First-principles data

formula & space group & theory & volume [Å3/atom] \\
\hline
Hg2GePbBi4 & I-4 & PBEsol & 36.8 \\